crystal & symmetry & functional & remark & ΔH$_{mix}$ relative to Rb$_{2}$LaBiSe$_{4}$ (P2/m) and K$_{2}$LaBiSe$_{4}$ (P2/m) [meV/atom] \\
\hline
BiLaRbKSe$_{4}$ & P2/m, #10 & DFT-LDA & doubtful: it includes the strain energy of another functional's geometry & 6.684 \\